Simulation summary

scalar-relativistic r²SCAN run on an isolated pair of neutral Au and Hg atoms, lowest electronic state found, positive if the Hg end is positive finished: dipole moment (1 Å apart) = -0.20 D, dipole moment (1.1 Å apart) = -0.30 D, dipole moment (1.2 Å apart) = -0.53 D, dipole moment (1.3 Å apart) = 0.00 D, dipole moment (1.4 Å apart) = 0.18 D, dipole moment (1.5 Å apart) = 0.27 D
a collision-limit estimate on ωB97M-V//PBE0-D3(BJ) run on the gas-phase reaction BMe2(NEtMe) → BMe(NEtMe) + Me (remark: not checked against measurements) finished: log10 of an upper bound on the high-pressure rate constant in s⁻¹ (200 °C) = -28.9, log10 of an upper bound on the high-pressure rate constant in s⁻¹ (300 °C) = -20.6, log10 of an upper bound on the high-pressure rate constant in s⁻¹ (400 °C) = -14.7
hybrid DFT (HSE06) run on Ti3Ni4 (space group R-3), r2SCAN structure finished: mean Fermi velocity = 2.99 ×10⁵ m/s
HSE06 on r²SCAN geometries run on amorphous InGaZnO₄, O atom (bonded to 1 In, 1 Ga and 1 Zn; 3.97 Å from the defect) at interstitial H (charge -1; as H on metal; nearest metals In at 1.8 Å, In at 2.0 Å, Ga at 2.7 Å, Zn at 2.7 Å and Zn at 3.0 Å) (remark: such values missed their lab check; a learned potential made the glass; usually not the lowest form at this charge; includes a lasting rearrangement of the glass) finished: quadrupole coupling C_Q of ¹⁷O = 4.56 MHz
transition-state theory on ωB97M-V//r²SCAN+rVV10 with a CCSD(T) cluster correction run on Cl-covered Si(110), reaction GeH4(g) + Cl* → GeH3* + HCl(g) (exchange with a surface group; the two bonds swap partners) at a surface Si atom, 1.25 nm² cell (remark: not checked against measurements; includes the strain of a crowded layer) finished: log10 of the rate of crossing the barrier in s⁻¹ (from the gas at 1 Torr, per free site, 400 °C) = -23.9, log10 of the rate of crossing the barrier in s⁻¹ (from the gas at 1 Torr, per free site, 600 °C) = -17.8, log10 of the rate of crossing the barrier in s⁻¹ (from the gas at 1 Torr, per free site, 800 °C) = -13.9, log10 of the rate of crossing the barrier in s⁻¹ (from the gas at 1 Torr, per free site, 1000 °C) = -11.2
HSE06-D3(BJ)//r²SCAN+rVV10 run on hydroxylated m-ZrO₂(-111) with 4.5 bridging OH/nm², reaction MoO2Br2 → MoO2Br* + Br*, 1.33 nm² surface unit cell (remark: r2SCAN+rVV10 missed its lab check on barriers; an approximate top, which may be no true saddle; an unconfirmed saddle; includes a rearrangement of the surface; the adsorbed molecule has a nearly broken bond) finished: activation barrier (from the adsorbed state) = 0.02 eV
PBEsol on r²SCAN geometries run on Ta-for-Ti substitution in amorphous Ti₄₂C₁₇N₄₁, site-averaged (remark: not checked against measurements; a learned potential made the glass) finished: substitution energy (against bulk Ta and bulk Ti) = 0.76 eV
r²SCAN+rVV10 run on clean TiN(100), Si atom (bonded to N and 3 C) of intact adsorbed SiMe3(NMe2), surface concentration Γ = 0.86 nm⁻² finished: bond length Si-N = 1.79 Å, shortest bond length Si-C = 1.87 Å, longest bond length Si-C = 1.88 Å, height above the adsorbate-free surface's top heavy atom = 3.3 Å